Relaxed structures from a DFT study of these cases:
- O on N's site with added H near the interface of pseudomorphic Al0.25Ga0.75N on GaN(0001)
- O on N's site near the interface of pseudomorphic Al0.25Ga0.75N on GaN(0001)

They can include metastable forms and reference structures, such as a clean host or a free molecule. Learned potentials proposed many of the starting structures, and made any amorphous part.

A periodic cell (Al20Ga140HN159O, charge +2), relaxed in HSE06:
321
Lattice="12.7344 0 0 0 11.0283 0 0 0 25.7721" pbc="T T T"
N 0 1.841 0.722
N 3.184 1.838 0.677
N 6.367 1.841 0.719
N 9.551 1.838 0.676
N 1.59 4.594 0.721
N 4.777 4.595 0.719
N 7.957 4.594 0.718
N 11.145 4.594 0.72
N 0 7.353 0.677
N 3.184 7.355 0.719
N 6.367 7.353 0.671
N 9.551 7.355 0.718
N 1.594 10.109 0.721
N 4.774 10.109 0.719
N 7.961 10.109 0.718
N 11.141 10.109 0.72
Ga 1.597 0.922 1.345
Ga 4.771 0.922 1.342
Ga 7.964 0.922 1.341
Ga 11.138 0.922 1.343
Ga 3.184 3.671 1.344
Ga 9.551 3.671 1.342
Ga 1.588 6.436 1.342
Ga 4.781 6.437 1.34
Ga 7.953 6.437 1.339
Ga 11.147 6.436 1.341
Ga 0 9.186 1.343
Ga 6.367 9.184 1.339
Ga 0 3.676 1.357
Ga 6.367 3.677 1.353
Ga 3.184 9.191 1.355
Ga 9.551 9.191 1.354
N 1.593 0.921 3.303
N 4.773 0.92 3.299
N 7.961 0.92 3.298
N 11.142 0.921 3.302
N 0 3.675 3.31
N 3.183 3.673 3.302
N 6.367 3.676 3.304
N 9.551 3.674 3.3
N 1.591 6.433 3.299
N 4.778 6.434 3.296
N 7.956 6.435 3.295
N 11.144 6.433 3.298
N 0 9.19 3.301
N 3.183 9.191 3.307
N 6.367 9.188 3.295
N 9.551 9.191 3.306
Ga 0 1.837 3.933
Ga 3.184 1.837 3.934
Ga 6.367 1.838 3.926
Ga 9.551 1.837 3.933
Ga 1.592 4.595 3.931
Ga 4.776 4.596 3.926
Ga 7.959 4.596 3.925
Ga 11.142 4.595 3.93
Ga 0 7.352 3.928
Ga 3.185 7.351 3.926
Ga 6.367 7.352 3.93
Ga 9.55 7.351 3.925
Ga 1.592 10.111 3.931
Ga 4.778 10.109 3.926
Ga 7.957 10.109 3.925
Ga 11.143 10.111 3.93
N 0.001 1.837 5.9
N 3.182 1.836 5.897
N 6.367 1.839 5.886
N 9.552 1.836 5.895
N 1.59 4.594 5.895
N 4.777 4.596 5.886
N 7.957 4.596 5.885
N 11.145 4.594 5.894
N 0 7.351 5.885
N 3.185 7.351 5.886
N 6.367 7.352 5.889
N 9.549 7.35 5.884
N 1.593 10.112 5.895
N 4.778 10.108 5.886
N 7.956 10.108 5.885
N 11.142 10.111 5.894
Ga 1.591 0.919 6.522
Ga 4.78 0.916 6.51
Ga 7.955 0.916 6.509
Ga 11.143 0.919 6.52
Ga 0 3.675 6.521
Ga 3.188 3.678 6.508
Ga 6.367 3.676 6.513
Ga 9.546 3.678 6.506
Ga 1.593 6.436 6.509
Ga 4.777 6.432 6.514
Ga 7.958 6.433 6.513
Ga 11.141 6.436 6.508
Ga 0 9.187 6.506
Ga 3.189 9.188 6.51
Ga 6.367 9.189 6.514
Ga 9.546 9.188 6.508
N 1.59 0.92 8.505
N 4.78 0.915 8.473
N 7.953 0.914 8.47
N 11.145 0.919 8.502
N 0 3.672 8.505
N 3.19 3.678 8.471
N 6.367 3.674 8.48
N 9.544 3.679 8.467
N 1.594 6.438 8.472
N 4.777 6.431 8.477
N 7.957 6.432 8.475
N 11.14 6.438 8.47
N 0 9.183 8.469
N 3.191 9.187 8.475
N 6.367 9.189 8.478
N 9.543 9.187 8.471
Ga -0.001 1.836 9.11
Ga 3.202 1.845 9.081
Ga 6.368 1.836 9.101
Ga 9.533 1.845 9.078
Ga 1.609 4.605 9.083
Ga 4.78 4.598 9.103
Ga 7.955 4.598 9.101
Ga 11.125 4.606 9.081
Ga -0.001 7.347 9.097
Ga 3.189 7.349 9.1
Ga 9.545 7.35 9.099
Ga 6.368 7.352 9.101
Ga 1.594 10.089 9.082
Ga 4.78 10.108 9.103
Ga 7.955 10.108 9.101
Ga 11.139 10.089 9.08
N 3.213 1.848 11.049
N 9.521 1.849 11.039
N 11.116 4.615 11.045
N 1.596 10.078 11.05
N 11.138 10.076 11.044
N 6.366 1.837 11.071
N 1.62 4.614 11.05
N 4.776 4.595 11.073
N 7.958 4.596 11.067
N 0 7.346 11.062
N 3.192 7.346 11.066
N 9.543 7.346 11.065
N 6.367 7.352 11.064
N 4.779 10.113 11.074
N 7.956 10.111 11.068
N 0.001 1.832 11.185
Ga 1.681 0.867 11.605
Ga 11.048 0.865 11.606
Ga 12.732 3.779 11.602
Ga 4.791 0.917 11.7
Ga 7.947 0.917 11.699
Ga 3.193 3.68 11.695
Ga 6.37 3.677 11.687
Ga 9.542 3.679 11.695
Ga 1.599 6.449 11.698
Ga 4.784 6.433 11.699
Ga 7.953 6.431 11.7
Ga 11.134 6.447 11.699
Ga 3.198 9.175 11.686
Ga 6.37 9.184 11.699
Ga 9.536 9.175 11.688
Ga 12.732 9.177 11.692
Ga 12.729 1.831 13.51
N 1.653 0.92 13.629
N 11.082 0.915 13.609
N -0.001 3.713 13.59
N 6.368 3.675 13.643
N 3.182 9.188 13.643
N 9.552 9.19 13.642
N 4.739 0.939 13.685
N 7.99 0.937 13.667
N 3.179 3.633 13.681
N 9.555 3.639 13.662
N 1.562 6.447 13.667
N 4.805 6.448 13.667
N 7.93 6.449 13.666
N 11.172 6.448 13.666
N -0.001 9.157 13.661
N 6.367 9.155 13.667
Al 3.186 1.841 14.227
Ga 6.375 1.844 14.274
Al 9.548 1.843 14.264
Ga 1.59 4.598 14.275
Ga 4.786 4.598 14.273
Ga 7.959 4.597 14.281
Ga 11.134 4.596 14.283
Ga 3.187 7.349 14.28
Al 12.732 7.349 14.264
Al 6.37 7.35 14.265
Ga 9.548 7.352 14.282
Ga 1.59 10.091 14.27
Ga 4.777 10.099 14.273
Ga 7.961 10.107 14.281
Ga 11.141 10.099 14.28
H 12.714 1.88 15.462
O 3.167 1.831 16.131
N 9.559 1.839 16.162
N 6.358 1.878 16.235
N 1.558 4.568 16.238
N 4.8 4.565 16.235
N 7.93 4.574 16.239
N 11.18 4.578 16.241
N 6.366 7.349 16.162
N 0.002 7.356 16.163
N 3.185 7.386 16.238
N 9.55 7.388 16.238
N 1.632 10.102 16.232
N 4.738 10.097 16.235
N 7.988 10.095 16.239
N 11.115 10.099 16.238
N 0.01 1.882 16.466
Al 9.547 9.186 16.846
Ga 1.577 0.85 16.929
Ga 4.858 0.872 16.879
Ga 7.973 0.921 16.852
Ga 11.075 0.893 16.911
Al 6.374 3.68 16.851
Ga 9.551 3.672 16.858
Al 12.728 3.743 16.917
Ga 3.182 3.764 16.883
Ga 4.789 6.445 16.852
Ga 7.954 6.436 16.851
Ga 11.144 6.446 16.853
Ga 1.583 6.456 16.854
Al 3.189 9.18 16.85
Ga 6.378 9.171 16.851
Ga 12.726 9.176 16.857
N 6.367 3.677 18.734
N 3.182 9.191 18.734
N 9.552 9.194 18.733
N 1.639 0.938 18.826
N 4.735 0.944 18.791
N 7.99 0.942 18.801
N 11.105 0.935 18.838
N 3.181 3.63 18.796
N 9.553 3.639 18.807
N 0 3.691 18.778
N 4.807 6.449 18.8
N 1.561 6.451 18.802
N 7.926 6.453 18.801
N 11.175 6.456 18.803
N 0.003 9.157 18.804
N 6.364 9.156 18.8
Al 3.191 1.841 19.439
Al 9.543 1.844 19.434
Ga 6.375 1.854 19.426
Ga 12.727 1.855 19.447
Ga 1.584 4.602 19.446
Ga 4.793 4.595 19.426
Ga 7.954 4.596 19.421
Ga 11.137 4.604 19.441
Al -0.001 7.352 19.42
Ga 3.186 7.358 19.423
Al 6.369 7.353 19.416
Ga 9.549 7.363 19.42
Ga 1.603 10.088 19.443
Ga 4.768 10.097 19.426
Ga 7.967 10.106 19.42
Ga 11.132 10.096 19.438
N 3.187 1.841 21.308
N 9.548 1.841 21.311
N 0.002 7.353 21.302
N 6.366 7.354 21.298
N 0.002 1.876 21.382
N 6.365 1.875 21.368
N 1.565 4.579 21.382
N 4.806 4.577 21.369
N 7.926 4.577 21.369
N 11.172 4.58 21.383
N 3.184 7.392 21.369
N 9.55 7.391 21.369
N 1.625 10.091 21.38
N 4.742 10.094 21.368
N 7.991 10.092 21.368
N 11.111 10.089 21.38
Ga 1.602 0.924 21.995
Ga 4.77 0.924 21.991
Ga 7.966 0.923 21.988
Ga 11.132 0.923 21.992
Al -0.001 3.68 21.993
Ga 3.187 3.67 21.996
Al 6.368 3.678 21.985
Ga 9.547 3.67 21.992
Ga 1.585 6.443 21.991
Ga 4.784 6.44 21.984
Ga 7.951 6.439 21.983
Ga 11.149 6.443 21.989
Ga -0.001 9.179 21.993
Al 3.186 9.19 21.989
Ga 6.369 9.181 21.983
Al 9.548 9.19 21.987
N 1.627 0.94 23.939
N 4.741 0.939 23.936
N 7.992 0.94 23.935
N 11.108 0.94 23.938
N 3.184 3.637 23.939
N 9.55 3.638 23.938
N 0.001 3.677 23.877
N 6.367 3.676 23.871
N 1.558 6.455 23.937
N 4.809 6.453 23.932
N 7.925 6.454 23.932
N 11.177 6.455 23.937
N 0.001 9.151 23.939
N 3.185 9.191 23.873
N 6.367 9.152 23.931
N 9.55 9.191 23.873
Ga 0 1.844 24.546
Ga 6.368 1.845 24.543
Ga 1.587 4.594 24.546
Ga 4.781 4.594 24.544
Ga 7.954 4.594 24.542
Ga 11.147 4.594 24.544
Ga 3.185 7.358 24.543
Al 6.367 7.353 24.547
Ga 9.55 7.359 24.542
Ga 1.597 10.107 24.546
Ga 4.772 10.107 24.543
Ga 7.963 10.107 24.542
Ga 11.137 10.107 24.544
Al 3.185 1.839 24.555
Al 9.55 1.839 24.552
Al 0 7.353 24.555

A periodic cell (Al20Ga140HN159O, charge +1, net moment 1 μB), relaxed in HSE06:
321
Lattice="12.7344 0 0 0 11.0283 0 0 0 25.7721" pbc="T T T"
N 0.003 1.84 0.715
N 3.186 1.837 0.673
N 6.371 1.84 0.719
N 9.556 1.838 0.671
N 1.591 4.593 0.716
N 4.78 4.593 0.72
N 7.961 4.593 0.717
N 11.148 4.593 0.712
N 0.003 7.352 0.67
N 3.186 7.352 0.718
N 6.37 7.35 0.674
N 9.554 7.354 0.714
N 1.596 10.108 0.717
N 4.777 10.106 0.72
N 7.965 10.107 0.719
N 11.144 10.108 0.714
Ga 1.599 0.922 1.342
Ga 4.773 0.921 1.342
Ga 7.968 0.921 1.342
Ga 11.141 0.922 1.341
Ga 3.185 3.67 1.342
Ga 9.554 3.67 1.34
Ga 1.588 6.435 1.342
Ga 4.783 6.435 1.344
Ga 7.957 6.435 1.341
Ga 11.15 6.435 1.339
Ga 0.002 9.184 1.34
Ga 6.37 9.183 1.343
Ga 0.002 3.676 1.354
Ga 6.37 3.676 1.356
Ga 3.185 9.189 1.355
Ga 9.554 9.189 1.354
N 1.591 0.922 3.296
N 4.771 0.921 3.297
N 7.959 0.921 3.296
N 11.139 0.922 3.296
N 3.181 3.675 3.297
N 6.365 3.677 3.305
N 9.549 3.675 3.295
N 12.732 3.677 3.304
N 1.587 6.435 3.296
N 4.775 6.436 3.298
N 7.955 6.436 3.296
N 11.142 6.435 3.294
N 3.181 9.192 3.304
N 6.365 9.189 3.297
N 9.549 9.191 3.304
N 12.732 9.19 3.295
Ga 3.181 1.839 3.935
Ga 6.364 1.838 3.932
Ga 9.548 1.84 3.934
Ga 12.731 1.838 3.932
Ga 1.59 4.597 3.931
Ga 4.772 4.597 3.932
Ga 7.957 4.597 3.931
Ga 11.138 4.597 3.93
Ga 3.181 7.353 3.931
Ga 6.365 7.354 3.936
Ga 9.548 7.353 3.93
Ga 12.731 7.354 3.933
Ga 1.588 10.111 3.932
Ga 4.774 10.111 3.932
Ga 7.956 10.111 3.932
Ga 11.141 10.111 3.931
N 3.176 1.841 5.891
N 6.359 1.84 5.888
N 9.542 1.841 5.889
N 12.726 1.841 5.888
N 1.585 4.599 5.888
N 4.768 4.598 5.888
N 7.951 4.599 5.887
N 11.134 4.599 5.886
N 3.177 7.356 5.887
N 6.361 7.356 5.89
N 9.543 7.355 5.886
N 12.727 7.356 5.887
N 1.585 10.113 5.888
N 4.769 10.113 5.889
N 7.951 10.113 5.888
N 11.135 10.113 5.887
Ga 1.583 0.923 6.52
Ga 4.767 0.922 6.521
Ga 7.949 0.922 6.52
Ga 11.133 0.922 6.519
Ga 3.176 3.68 6.519
Ga 6.36 3.679 6.519
Ga 9.542 3.68 6.518
Ga 12.725 3.68 6.517
Ga 1.584 6.438 6.517
Ga 4.768 6.437 6.518
Ga 7.952 6.436 6.52
Ga 11.134 6.437 6.518
Ga 3.177 9.194 6.52
Ga 6.36 9.194 6.521
Ga 9.543 9.193 6.518
Ga 12.726 9.194 6.518
N 1.577 0.925 8.48
N 4.761 0.924 8.48
N 7.942 0.924 8.478
N 11.126 0.924 8.477
N 3.171 3.682 8.479
N 6.355 3.679 8.479
N 9.536 3.682 8.476
N 12.719 3.683 8.476
N 1.58 6.442 8.473
N 4.764 6.439 8.476
N 7.948 6.437 8.477
N 11.13 6.44 8.475
N 3.174 9.196 8.481
N 6.355 9.196 8.479
N 9.538 9.195 8.478
N 12.722 9.197 8.475
Ga 3.169 1.844 9.105
Ga 6.351 1.841 9.111
Ga 9.533 1.844 9.103
Ga 12.717 1.844 9.102
Ga 1.578 4.606 9.098
Ga 4.765 4.602 9.103
Ga 7.946 4.6 9.108
Ga 11.125 4.604 9.103
Ga 3.173 7.356 9.105
Ga 6.357 7.357 9.104
Ga 9.538 7.356 9.107
Ga 12.721 7.359 9.103
Ga 1.579 10.113 9.104
Ga 4.766 10.116 9.11
Ga 7.947 10.115 9.108
Ga 11.13 10.114 9.104
N 3.16 1.848 11.071
N 6.341 1.838 11.076
N 9.522 1.846 11.061
N 12.707 1.847 11.065
N 1.572 4.613 11.056
N 4.763 4.605 11.063
N 7.941 4.6 11.07
N 11.116 4.609 11.063
N 3.171 7.355 11.067
N 6.356 7.358 11.062
N 9.534 7.357 11.068
N 12.718 7.363 11.061
N 1.576 10.114 11.067
N 4.765 10.119 11.075
N 7.944 10.118 11.069
N 11.129 10.115 11.065
Ga 1.562 0.924 11.679
Ga 4.749 0.925 11.705
Ga 7.936 0.924 11.703
Ga 11.108 0.924 11.685
Ga 3.164 3.699 11.674
Ga 6.349 3.679 11.692
Ga 9.531 3.681 11.698
Ga 12.712 3.695 11.67
Ga 1.572 6.448 11.694
Ga 4.767 6.441 11.695
Ga 7.944 6.438 11.699
Ga 11.128 6.446 11.698
Ga 3.172 9.194 11.685
Ga 6.359 9.191 11.697
Ga 9.536 9.196 11.688
Ga 12.718 9.197 11.698
N 11.067 0.942 13.648
N 3.156 3.682 13.635
N 12.707 3.703 13.622
N 3.176 9.193 13.64
N 9.538 9.197 13.642
N 1.57 0.946 13.654
N 4.687 0.946 13.694
N 7.948 0.94 13.671
N 9.529 3.648 13.664
N 6.343 3.669 13.65
N 7.919 6.448 13.664
N 1.543 6.471 13.66
N 4.797 6.454 13.662
N 11.159 6.468 13.663
N 6.362 9.154 13.662
N 12.724 9.174 13.668
Al 3.113 1.888 14.173
Ga 12.677 1.865 14.206
Ga 6.324 1.835 14.287
Al 9.51 1.846 14.256
Ga 1.559 4.62 14.262
Ga 4.76 4.601 14.266
Ga 7.935 4.593 14.28
Ga 11.114 4.616 14.269
Al 6.362 7.348 14.26
Ga 3.174 7.351 14.267
Ga 9.535 7.361 14.277
Al 12.719 7.372 14.264
Ga 1.588 10.117 14.26
Ga 4.771 10.099 14.268
Ga 7.95 10.11 14.279
Ga 11.126 10.119 14.271
O 2.904 2.081 15.967
N 9.494 1.848 16.156
N 12.513 1.999 16.161
N 1.513 4.623 16.229
N 4.784 4.553 16.233
N 7.898 4.557 16.241
N 11.125 4.621 16.231
N 3.195 7.337 16.23
N 6.379 7.312 16.159
N 9.536 7.395 16.238
N 12.724 7.387 16.166
N 1.68 10.045 16.223
N 4.809 9.993 16.226
N 7.999 10.088 16.242
N 11.116 10.106 16.237
N 6.312 1.84 16.26
H 0.579 1.504 16.517
Ga 11.038 0.918 16.847
Ga 9.526 3.675 16.844
Al 12.678 3.767 16.839
Ga 4.798 6.413 16.845
Ga 7.958 6.412 16.846
Ga 1.562 6.469 16.845
Ga 11.135 6.469 16.844
Al 3.243 9.099 16.838
Al 9.558 9.189 16.841
Ga 7.951 0.913 16.854
Al 6.342 3.654 16.853
Ga 3.131 3.783 16.852
Ga 6.425 9.118 16.852
Ga 0.007 9.212 16.853
Ga 4.895 0.753 16.971
Ga 2.318 0.606 17.056
N 0.005 3.679 18.72
N 6.375 3.664 18.743
N 3.205 9.176 18.735
N 9.566 9.188 18.733
N 1.678 0.933 18.826
N 8.012 0.931 18.808
N 11.122 0.936 18.792
N 3.19 3.619 18.784
N 9.557 3.635 18.801
N 1.566 6.449 18.802
N 4.819 6.437 18.802
N 7.939 6.442 18.803
N 11.183 6.455 18.801
N 6.389 9.133 18.809
N 0.017 9.158 18.805
N 4.81 0.916 18.899
Ga 0.013 1.847 19.384
Al 9.566 1.838 19.416
Ga 1.585 4.588 19.416
Ga 4.796 4.582 19.419
Ga 7.962 4.588 19.417
Ga 11.149 4.595 19.413
Ga 3.195 7.34 19.421
Al 6.383 7.335 19.418
Al 0.006 7.351 19.412
Ga 9.559 7.358 19.415
Ga 1.613 10.071 19.45
Ga 7.983 10.097 19.422
Ga 11.146 10.103 19.416
Al 3.235 1.844 19.463
Ga 6.421 1.853 19.461
Ga 4.795 10.062 19.458
N 3.206 1.84 21.327
N 9.567 1.834 21.3
N 0.02 1.869 21.343
N 6.378 7.344 21.303
N 0.01 7.35 21.297
N 6.393 1.875 21.401
N 1.572 4.571 21.363
N 4.816 4.57 21.369
N 7.937 4.572 21.37
N 11.185 4.573 21.363
N 3.194 7.382 21.371
N 9.56 7.387 21.368
N 1.639 10.083 21.384
N 4.757 10.075 21.395
N 8.003 10.086 21.374
N 11.123 10.088 21.367
Ga 1.612 0.922 21.983
Ga 4.791 0.915 21.995
Ga 7.99 0.917 21.994
Ga 11.152 0.922 21.974
Al 0.01 3.67 21.971
Ga 3.194 3.671 21.995
Al 6.38 3.677 21.993
Ga 9.561 3.664 21.979
Ga 1.591 6.434 21.98
Ga 4.794 6.432 21.984
Ga 7.964 6.433 21.982
Ga 11.159 6.434 21.977
Ga 0.006 9.175 21.986
Al 3.196 9.178 21.997
Ga 6.386 9.169 21.992
Al 9.563 9.186 21.98
N 1.634 0.937 23.931
N 4.751 0.934 23.941
N 8.005 0.935 23.94
N 11.119 0.938 23.925
N 3.19 3.636 23.939
N 9.558 3.634 23.93
N 0.008 3.671 23.861
N 6.374 3.677 23.878
N 1.563 6.449 23.93
N 4.816 6.45 23.934
N 11.184 6.45 23.928
N 7.933 6.45 23.932
N 0.007 9.148 23.933
N 6.378 9.146 23.939
N 3.19 9.185 23.88
N 9.56 9.188 23.869
Ga 0.008 1.842 24.539
Ga 6.378 1.842 24.543
Al 9.562 1.836 24.548
Ga 1.591 4.59 24.54
Ga 4.787 4.592 24.546
Ga 7.963 4.591 24.541
Ga 11.155 4.59 24.535
Al 0.006 7.349 24.547
Ga 3.189 7.351 24.543
Ga 9.559 7.355 24.538
Ga 1.602 10.104 24.542
Ga 4.78 10.102 24.545
Ga 7.974 10.102 24.544
Ga 11.145 10.106 24.538
Al 3.192 1.835 24.55
Al 6.375 7.348 24.551

A periodic cell (Al20Ga140HN159O, charge +1, net moment 1 μB), relaxed in HSE06:
321
Lattice="12.7344 0 0 0 11.0283 0 0 0 25.7721" pbc="T T T"
N 0.003 1.838 0.714
N 3.186 1.835 0.673
N 6.37 1.838 0.718
N 9.554 1.836 0.669
N 1.591 4.591 0.717
N 4.78 4.591 0.718
N 7.959 4.591 0.714
N 11.147 4.591 0.713
N 0.002 7.349 0.672
N 6.369 7.35 0.671
N 3.185 7.35 0.719
N 9.553 7.352 0.714
N 1.596 10.105 0.716
N 4.777 10.105 0.721
N 7.963 10.106 0.715
N 11.143 10.107 0.716
Ga 1.598 0.919 1.341
Ga 4.773 0.92 1.342
Ga 7.967 0.92 1.341
Ga 11.14 0.92 1.34
Ga 3.185 3.668 1.342
Ga 9.553 3.668 1.339
Ga 1.588 6.433 1.343
Ga 4.783 6.433 1.343
Ga 7.956 6.434 1.339
Ga 11.149 6.433 1.339
Ga 0.002 9.182 1.34
Ga 6.37 9.182 1.343
Ga 0.001 3.673 1.354
Ga 6.37 3.674 1.355
Ga 3.185 9.187 1.355
Ga 9.553 9.188 1.353
N 1.592 0.92 3.296
N 4.772 0.92 3.297
N 7.96 0.92 3.296
N 11.14 0.92 3.295
N -0.001 3.676 3.304
N 3.182 3.674 3.297
N 6.366 3.676 3.304
N 9.55 3.674 3.294
N 1.589 6.434 3.297
N 4.776 6.434 3.297
N 7.956 6.434 3.294
N 11.143 6.434 3.294
N -0.001 9.188 3.295
N 3.182 9.19 3.305
N 6.366 9.188 3.297
N 9.55 9.191 3.303
Ga -0.001 1.837 3.932
Ga 3.182 1.838 3.936
Ga 6.365 1.837 3.932
Ga 9.55 1.838 3.933
Ga 1.591 4.596 3.933
Ga 4.773 4.596 3.932
Ga 7.958 4.596 3.929
Ga 11.141 4.596 3.93
Ga 3.183 7.352 3.933
Ga 6.366 7.352 3.935
Ga 9.549 7.351 3.929
Ga 12.733 7.353 3.933
Ga 1.59 10.11 3.932
Ga 4.775 10.11 3.933
Ga 7.957 10.11 3.93
Ga 11.143 10.11 3.93
N 3.179 1.84 5.891
N 6.361 1.84 5.888
N 9.546 1.84 5.888
N 12.731 1.841 5.889
N 1.589 4.598 5.89
N 4.77 4.598 5.889
N 7.954 4.598 5.886
N 11.139 4.599 5.887
N 3.18 7.355 5.89
N 6.362 7.354 5.89
N 9.546 7.354 5.885
N 12.731 7.356 5.888
N 1.588 10.113 5.889
N 4.771 10.112 5.89
N 7.954 10.112 5.886
N 11.14 10.112 5.887
Ga 1.587 0.922 6.522
Ga 4.77 0.922 6.522
Ga 7.953 0.921 6.517
Ga 11.138 0.922 6.519
Ga 3.18 3.678 6.521
Ga 6.362 3.679 6.52
Ga 9.545 3.68 6.515
Ga 12.73 3.679 6.52
Ga 1.588 6.437 6.519
Ga 4.771 6.436 6.521
Ga 7.955 6.436 6.519
Ga 11.138 6.438 6.516
Ga 3.179 9.194 6.522
Ga 6.362 9.193 6.52
Ga 9.546 9.193 6.516
Ga 12.731 9.194 6.519
N 1.584 0.925 8.483
N 4.766 0.924 8.482
N 7.948 0.923 8.474
N 11.135 0.924 8.478
N 3.178 3.679 8.48
N 6.359 3.681 8.481
N 9.541 3.684 8.47
N 12.727 3.683 8.482
N 1.586 6.44 8.477
N 4.768 6.437 8.48
N 7.952 6.438 8.476
N 11.136 6.443 8.473
N 3.176 9.196 8.485
N 6.359 9.195 8.478
N 9.542 9.195 8.475
N 12.731 9.197 8.477
Ga 3.175 1.843 9.111
Ga 6.358 1.842 9.107
Ga 9.539 1.846 9.095
Ga 12.726 1.843 9.108
Ga 1.589 4.604 9.103
Ga 4.767 4.6 9.11
Ga 7.952 4.602 9.106
Ga 11.129 4.606 9.098
Ga 3.177 7.357 9.11
Ga 6.361 7.357 9.106
Ga 9.542 7.357 9.105
Ga 12.728 7.359 9.105
Ga 1.584 10.117 9.114
Ga 4.77 10.114 9.11
Ga 7.95 10.114 9.105
Ga 11.136 10.112 9.101
N 9.531 1.85 11.05
N 3.171 1.843 11.079
N 6.353 1.842 11.07
N 12.721 1.846 11.076
N 1.593 4.609 11.064
N 4.762 4.601 11.075
N 7.949 4.604 11.067
N 11.12 4.614 11.054
N 3.177 7.358 11.073
N 6.358 7.358 11.065
N 9.539 7.359 11.065
N 12.728 7.363 11.064
N 1.582 10.123 11.082
N 4.771 10.116 11.073
N 7.947 10.117 11.066
N 11.136 10.11 11.059
Ga 1.579 0.93 11.71
Ga 4.766 0.922 11.698
Ga 7.948 0.926 11.692
Ga 11.112 0.92 11.67
Ga 3.173 3.682 11.701
Ga 6.358 3.683 11.688
Ga 9.539 3.684 11.694
Ga 12.718 3.706 11.656
Ga 1.581 6.446 11.7
Ga 4.77 6.441 11.7
Ga 7.949 6.441 11.699
Ga 11.133 6.45 11.696
Ga 3.177 9.196 11.692
Ga 6.362 9.192 11.7
Ga 9.54 9.197 11.686
Ga 12.725 9.197 11.703
N 11.065 0.933 13.622
N 6.355 3.681 13.643
N 12.71 3.729 13.596
N 3.178 9.197 13.648
N 9.541 9.203 13.639
N 4.732 0.935 13.676
N 7.968 0.941 13.655
N 1.593 0.964 13.714
N 3.169 3.642 13.686
N 9.538 3.653 13.661
N 1.554 6.462 13.669
N 4.799 6.452 13.667
N 7.921 6.458 13.665
N 11.161 6.479 13.659
N 6.361 9.158 13.668
N 12.731 9.173 13.674
Al 3.185 1.843 14.234
Ga 12.65 1.891 14.166
Ga 6.362 1.847 14.267
Al 9.522 1.849 14.253
Ga 1.568 4.605 14.261
Ga 4.771 4.6 14.276
Ga 7.947 4.605 14.277
Ga 11.119 4.628 14.269
Ga 3.179 7.353 14.276
Al 6.362 7.354 14.264
Ga 9.538 7.371 14.276
Al 12.725 7.366 14.265
Ga 1.589 10.113 14.285
Ga 4.772 10.102 14.274
Ga 7.953 10.117 14.275
Ga 11.13 10.121 14.27
O 3.363 1.85 16.116
N 12.342 2.119 16.071
N 6.379 1.882 16.231
N 9.485 1.857 16.151
N 1.542 4.561 16.23
N 4.794 4.558 16.241
N 7.907 4.592 16.236
N 11.105 4.673 16.23
N 3.2 7.343 16.238
N 6.362 7.347 16.163
N 9.528 7.421 16.235
N 12.731 7.362 16.167
N 1.684 9.996 16.248
N 4.751 10.084 16.246
N 7.984 10.102 16.239
N 11.119 10.108 16.237
H 0.543 1.755 16.366
Ga 7.961 0.926 16.849
Ga 11.034 0.93 16.84
Al 6.368 3.679 16.845
Ga 9.527 3.688 16.836
Al 12.641 3.803 16.838
Ga 1.579 6.445 16.845
Ga 4.798 6.419 16.85
Ga 7.952 6.444 16.845
Ga 6.388 9.164 16.85
Al 9.546 9.207 16.84
Ga 4.911 0.869 16.877
Ga 3.17 3.732 16.871
Ga 11.118 6.494 16.85
Al 3.23 9.114 16.858
Ga -0.001 9.182 16.859
Ga 1.84 0.712 17.002
N 6.372 3.667 18.735
N 12.732 3.672 18.717
N 3.203 9.162 18.746
N 9.559 9.194 18.732
N 4.756 0.928 18.799
N 7.998 0.933 18.805
N 11.121 0.936 18.789
N 3.186 3.612 18.796
N 9.552 3.636 18.795
N 1.564 6.438 18.8
N 4.817 6.434 18.805
N 7.932 6.45 18.802
N 11.175 6.456 18.806
N 0.01 9.146 18.811
N 6.376 9.145 18.804
N 1.689 0.881 18.902
Ga 0.014 1.838 19.398
Ga 6.39 1.847 19.429
Al 9.559 1.839 19.411
Ga 1.579 4.58 19.415
Ga 4.795 4.581 19.421
Ga 7.958 4.591 19.413
Ga 11.141 4.592 19.414
Al 0.001 7.341 19.416
Ga 3.195 7.331 19.425
Al 6.375 7.343 19.415
Ga 9.552 7.363 19.417
Ga 4.78 10.084 19.43
Ga 7.974 10.101 19.418
Ga 11.144 10.102 19.415
Al 3.222 1.832 19.462
Ga 1.616 10.039 19.473
N 3.206 1.836 21.327
N 9.561 1.833 21.296
N 0.007 7.343 21.301
N 6.372 7.346 21.3
N 0.014 1.867 21.352
N 6.376 1.868 21.374
N 1.567 4.566 21.364
N 4.813 4.568 21.369
N 7.932 4.571 21.366
N 11.181 4.57 21.364
N 3.191 7.376 21.374
N 9.556 7.386 21.369
N 1.633 10.067 21.404
N 4.75 10.084 21.376
N 7.998 10.086 21.369
N 11.119 10.086 21.367
Ga 1.609 0.914 21.98
Ga 4.785 0.913 21.998
Ga 7.979 0.917 21.981
Ga 11.145 0.919 21.975
Al 0.005 3.667 21.974
Ga 3.191 3.667 21.993
Al 6.375 3.671 21.983
Ga 9.556 3.662 21.977
Ga 1.588 6.428 21.982
Ga 4.792 6.429 21.983
Ga 7.958 6.432 21.979
Ga 11.154 6.431 21.978
Al 3.197 9.174 21.998
Ga 6.378 9.173 21.983
Al 9.557 9.186 21.98
Ga 12.733 9.167 21.993
N 1.631 0.933 23.931
N 4.749 0.932 23.942
N 8 0.934 23.931
N 11.115 0.935 23.927
N 3.188 3.634 23.938
N 9.555 3.632 23.928
N 0.005 3.67 23.864
N 6.372 3.671 23.87
N 1.561 6.446 23.932
N 4.815 6.446 23.933
N 7.929 6.448 23.93
N 11.181 6.447 23.929
N 0.002 9.144 23.939
N 6.373 9.145 23.933
N 3.193 9.181 23.881
N 9.556 9.187 23.868
Ga 0.005 1.838 24.538
Al 3.188 1.833 24.55
Ga 6.375 1.84 24.543
Al 9.557 1.834 24.545
Ga 1.589 4.587 24.541
Ga 4.786 4.588 24.543
Ga 7.96 4.589 24.538
Ga 11.151 4.587 24.535
Al 0.003 7.345 24.55
Ga 3.188 7.348 24.544
Al 6.373 7.347 24.548
Ga 9.555 7.353 24.537
Ga 1.601 10.101 24.54
Ga 4.779 10.099 24.547
Ga 7.969 10.102 24.539
Ga 11.141 10.104 24.54
